VASP (HSE06 single points, Freysoldt) run on four-coordinate F with Ge and Mg neighbors in ZrO2 (Δμ(O) = −3 eV) finished: depth of the first electron = 1.17 eV, optical depth of the first electron = 2.72 eV
VASP (PBEsol, Makov-Payne) run on three-coordinated O vacancy next to Sc and La dopants in the polar phase of HfO2 (Δμ(O) = −2 eV) finished: depth of the first electron = 1.31 eV, relaxation energy of the first electron = 0.829 eV, binding energy = 1.51 eV
Our DFT code (r²SCAN, Freysoldt) run on fourfold vacancy beside Sn in Y2O3 at Δμ(O) = −2 eV finished: depth of the first electron = 2.96 eV, optical depth of the first electron = 4.41 eV